{"formula": "fluorite-type platinum dialuminide", "sg": "Fm-3m", "xc": "SevenNet-l3i5 (machine-learned potential)", "Hill-averaged shear modulus G_H [GPa]": 11.55, "E_Hill [GPa]": 33.64, "C11 [GPa]": 137.9, "C12 [GPa]": 125.3, "C44 [GPa]": 17.33, "polycrystalline Poisson's ratio ν (Hill average)": 0.457}
{"formula": "LiCu3", "sg": "I4/mmm", "xc": "DFT-HSE06", "atomic volume [Å^3/atom]": 12.2}
{"formula": "ordered Mg0.5Zn0.5S0.25Se0.75", "sg": "Fmm2", "case": "1 + 1 superlattice", "xc": "DFT-r2SCAN", "electron effective mass [m0]": 0.19}
{"formula": "Ir4In3Pb3", "sg": "P2/m", "case": "1 + 1 superlattice", "xc": "DFT-PBEsol", "atomic volume [Å^3/atom]": 20.4}